{"compound": "Pb3CdSnTe5", "space_group": "R3m, No. 160", "method": "r²SCAN", "theoretical band-gap energy [eV]": 0.51}
{"compound": "RuCoNi2Si8", "space_group": "R-3m, No. 166", "system": "P = 6 GPa", "method": "PBEsol", "theoretical band-gap energy [eV]": 0.00}